compound & symmetry & theory & result \\
\hline
LaTa$_7$O$_{19}$ & P$\bar{6}$c2 & r2SCAN & Fröhlich electron-phonon coupling parameter for holes 5.99 \\
Mg5(BO3)3F & Pnma & r2SCAN & Fröhlich electron-phonon coupling parameter for holes 7.12 \\
SrNb$_4$O$_{11}$ & P6$_3$22 & r2SCAN & Fröhlich electron-phonon coupling parameter for holes 4.03; hole polaron binding energy 346 meV \\
Bi(HSeO$_3$)(SeO$_3$) & Cc & r2SCAN+rVV10 and r2SCAN & Fröhlich electron-phonon coupling parameter for holes 8.02 \\
C$_{10}$H$_{14}$CdN$_4$O$_4$ & P$\bar{1}$ & r2SCAN+rVV10 and r2SCAN & Fröhlich electron-phonon coupling parameter for holes 10.4 \\
BaMgAsF & P4/nmm & r2SCAN & Fröhlich electron-phonon coupling parameter for holes 3.37; hole polaron binding energy 98 meV \\
In2W3O12 & Pbcn & r2SCAN & Fröhlich electron-phonon coupling parameter for holes 7.52 \\
SrEr$_2$O$_4$ & Pnma & r2SCAN & Fröhlich electron-phonon coupling parameter for holes 4.74; hole polaron binding energy 325 meV \\
TiTa(PO$_4$)$_3$ & R3c & r2SCAN & Fröhlich electron-phonon coupling parameter for holes 6.31 \\
La$_3$AuSiS$_7$ & P6$_3$ & r2SCAN & Fröhlich electron-phonon coupling parameter for holes 2.63; hole polaron binding energy 87 meV; m* (hole polaron) 2.7 mₑ \\